Simulation summary

crystal, symmetry, functional, density [g/cm³], energy above competing phases [meV/atom], cohesive energy [eV/atom], states at Fermi level [per eV per atom]
hexagonal NbAu2, "P6/mmm, hexagonal", DFT (r2SCAN), 15.66, -28, 4.59, 0.27